Simulation summary

compound & symmetry & case & method & remark & result & observed \\
\hline
Ti$_{4}$AuGaC$_{2}$ & P$\bar{6}$m2 & - & DFT (r2SCAN) & - & lattice parameter a 3.064 Å; c-axis length 13.50 Å; ρ 7.296 g/cc; nearest-neighbor distance averaged over all atoms 2.293 Å; closest atom–atom distance 2.110 Å & - \\
aluminum orthovanadate & Cmcm & - & DFT (r2SCAN) & - & average volume per atom 10.8 Å3/atom & - \\
Ti$_{4}$Cu$_{2}$Al$_{3}$Pt & Amm2 & - & DFT (r2SCAN) & doubtful: it includes the strain energy of another functional's geometry & ΔH$_{mix}$ relative to Ti$_{2}$CuAl$_{2}$ (I4mm) and Ti$_{2}$CuPt$_{2}$ (I4mm) -46.14 meV/atom & - \\
Heusler MnCo$_{2}$Si & - & Ca$_\text{Mn}$ defect, 1 in every 8 substituted & DFT-PBEsol & - & DOS near E$_{F}$ (about ±0.4 eV) 0.401 states/eV per atom; spin polarization near the Fermi level 62.88 %; net spin magnetization integrated over the cell 35 μB; maximum site-projected spin moment 2.957 μB & - \\
Ta$_{2}$RuCo$_{3}$Ni$_{2}$ & Cmmm & - & DFT-PBEsol & - & ΔH$_{mix}$ relative to Ta$_{2}$RuCo$_{5}$ (Cmmm) and Ta$_{2}$RuNi$_{5}$ (Cmmm) -1.737 meV/atom; Hill-averaged Poisson ratio 0.283; speed of sound (longitudinal, polycrystalline) 5.823 km/s; v$_{t}$ (polycrystal) 3.203 km/s; Debye temperature Θ$_{D}$ from the average sound velocity 461.8 K & - \\
Mg4Au2Sn & R-3m & - & PBEsol+D3(BJ) & - & DOS near E$_{F}$ (about ±0.4 eV) 0.333 states/eV per atom & - \\
KNaZnSe$_{2}$ & - & thin (001)-oriented layer, thickness: approx. 8 Å, indexing: ordered cell, substitution: Te for outermost Se & DFT-PBEsol & - & EA 2.85 eV & - \\
Co$_{3}$PtNi$_{2}$(11$\bar{2}$0) slab & P3m1 & 7.7 Å slab & hybrid DFT (HSE06) & - & total magnetic moment per atom 1.35 Bohr magnetons per atom & - \\
Ag$_{2}$GeS$_{2}$Te(010) slab & Imm2 & 5.9 Å slab & HISS & - & valence band maximum below the vacuum level 5.84 eV & - \\
BaO6Br2 & C2/c & neutral O vacancy (site 2 of 3), 36-atom cell, from the pure elements & MACE-MPA-0 (machine-learned potential) & - & E$_{f}$ 0.94 eV & - \\
Ca$_{3}$Ir$_{4}$Si$_{4}$ & I$\bar{4}$2m & Co$_\text{Ir}$ defect, 1 in every 12 substituted & hybrid DFT (HSE06) & - & DOS near E$_{F}$ (about ±0.4 eV) 0.346 states/eV per atom & - \\
ordered PtSe$_{1.2}$Te$_{0.8}$ & P$\bar{3}$m1 & As$_\text{Te}$ defect (site 2 of 2), 1 in every 12 substituted & r²SCAN+rVV10 & - & DOS near E$_{F}$ (about ±0.4 eV) 0.314 states/eV per atom & - \\
copper(II) tetracyanidoborate & C2/m & ultrathin sheet, thickness of 2 layers & r²SCAN+D3(BJ) & - & nearest-neighbor distance averaged over all atoms 1.236 Å; thickness d from the bottommost to the topmost atom 15.77 Å; average layer spacing d$_{avg}$ 6.018 Å & - \\
HfSnS4 & P21/m & sheet, 2 layers & rev-vdW-DF2 & - & valence band maximum below the vacuum level 6.74 eV & - \\
YSc$_{3}$Rh$_{4}$Te$_{4}$ & P$\bar{4}$3m & - & hybrid DFT (HSE06) & - & ΔH$_{mix}$ relative to ScRhTe (F$\bar{4}$3m) and YRhTe (F$\bar{4}$3m) 8.464 meV/atom & - \\
chalcopyrite AIS & I$\bar{4}$2d & - & RS-DDH & - & computed largest energy gap near the Fermi level 1.500 eV; computed HOMO-LUMO energy gap ΔE$_{HL}$ 1.500 eV & band gap 1.87 eV (chalcopyrite, direct) \\
TaPt$_{2}$Si$_{3}$ & - & thin (010)-oriented layer, thickness: approx. 9 Å, indexing: ordered cell, substitution: V for outermost Ta & mBEEF & - & vacuum work function 4.32 eV & - \\
RbCuMnS$_{2}$ & I$\bar{4}$m2 & - & DFT-PBEsol & - & computed bandgap energy 0.19 eV & - \\
B$_{5}$P$_{2}$AsSb$_{2}$ & P1 & - & hybrid DFT (HSE06) & - & computed bandgap energy 1.57 eV & - \\
La$_{4}$PtSeTeS & Imma & - & hybrid DFT (HSE06) & doubtful: it includes the strain energy of another functional's geometry & ΔH$_{f}$ -1.81 eV per atom & - \\
Ba$_{4}$TeSeH$_{4}$ & Cmmm & - & PET-MAD-S 1.6+D3(BJ) (machine-learned potential) & - & arithmetic mean of the Voigt and Reuss shear moduli 20.97 GPa; Young's modulus (Voigt–Reuss–Hill average) 52.19 GPa; ω$_{max}$(Γ) of the simulation cell 920.1 cm⁻¹; ΔH$_{mix}$ relative to Ba$_{2}$TeH$_{2}$ (I4/mmm) and Ba$_{2}$SeH$_{2}$ (I4/mmm) 11.03 meV/atom; Hill-averaged Poisson ratio 0.244; speed of sound (longitudinal, polycrystalline) 3.514 km/s & - \\
InGa$_{5}$As$_{3}$Sb$_{3}$ & Pmm2 & Vac$_\text{Sb}$[0] defect (site 3 of 3), supercell size: 24 atoms & MS0 & doubtful & net spin magnetization integrated over the cell 0.424 μB; maximum site-projected spin moment 0.039 μB & - \\
lanthanum platinum borocarbide(100) slab & I4/mmm & 9.6 Å slab & DFT (r2SCAN) & - & DOS near E$_{F}$ (about ±0.2 eV) 0.370 states/eV per atom & - \\
AgBS2 & - & (001) film, about 9 Å thick (on the ordered crystal's own axes) & DFT-PBEsol & - & lattice parameter a 5.818 Å; lattice parameter b 5.818 Å; nearest-neighbor distance averaged over all atoms 1.973 Å; thickness d from the bottommost to the topmost atom 8.483 Å & - \\
YbNi$_{4}$Au & F$\bar{4}$3m & Vac$_\text{Yb}$[0] defect, 24-atom host supercell, chemical potentials taken from the elemental phases & DFT-PBEsol & doubtful & E$_{f}$ 4.46 eV & - \\
Ni$_{4}$ZnO$_{5}$(001) slab & Immm & 14.6 Å slab & DFT (r2SCAN) & not the ground state & EA 4.26 eV & - \\
Ca3CoRhO6 & R-3c & neutral Ca-on-Co antisite, 44-atom cell, from the pure elements & r²SCAN+rVV10 & doubtful: it includes the strain energy of another functional's geometry & E$_{f}$ -4.14 eV & - \\
Bi$_{3}$O$_{5}$ & P$\bar{1}$ & - & M06-SX & - & computed largest energy gap near the Fermi level 2.685 eV; computed HOMO-LUMO energy gap ΔE$_{HL}$ 2.685 eV & - \\
Ba2CdZnO2S2 & P3m1 & (11-20) surface, 8.2 Å film & hybrid DFT (HSE06) & - & γ$_{surf}$ 0.47 J/m^2 & - \\
RhPdAs & P4/nmm & (100) surface, 3.9 Å film & hybrid DFT (HSE06) & - & vacuum work function 4.78 eV & - \\
Ti$_{2}$Rh(001) slab & Cmcm & 10.9 Å slab & DFT (r2SCAN) & - & nearest-neighbor distance averaged over all atoms 2.608 Å; distance between the top and bottom atomic planes of the slab 8.999 Å; closest atom–atom distance 2.509 Å & - \\
Sr$_{2}$Pd$_{4}$Zn$_{3}$Al & P$\bar{4}$m2 & In$_\text{Al}$ defect, 1 in every 4 substituted & PET-MAD-S 1.6 (machine-learned potential) & - & substitutional energy 0.12 eV & - \\